DFT results

formula, case, functional, Wiberg bond index (WBI) for the Ge-Ge bond to the departing group, intrinsic atomic orbital partial charge on the central germanium atom [e], leaving-germanium IAO charge [e], Wiberg bond index of the forming Ge–O bond
the first transition state in the aqueous cleavage of the Ge-Ge bond of Ge(OGeH3)2(GeH3)-GeH3 (a cluster model of germanium under its native oxide) by water, "3 further explicit waters, in pure water, associative path; at this point: Ge-O forms and 2 H transfers", ωB97M-V/SMD//B3LYP-D4, 0.91, 0.90, 0.23, 0.44
transition state in the aqueous oxidation of the Ge-Ge bond of Ge(SiH3)2(OH)-GeH3 (a cluster model of SiGe) by H2O2, "3 further explicit waters, etchant at 1 mol/L, one-step oxidation; at this point: 2 Ge-O bonds form, Ge-Ge breaks and O-O breaks", ωB97M-V/SMD//B3LYP-D4, 0.81, 0.47, 0.30, 0.31